* ordered Al0.5Ga0.5P0.75As0.25 (No. 6), uniaxially strained by +0.8% along [100]: GGA-PBEsol directional harmonic mean hole mass ⟨1/mh*⟩⁻¹ 0.293 mₑ, E(ε) − E(0) 0.618 meV/atom, uniaxial tensile stress (negative in compression) 1.256 GPa